DFT results

## Y3SbS2 in No. 164
HSE06 results
theoretical band gap: 0.0 eV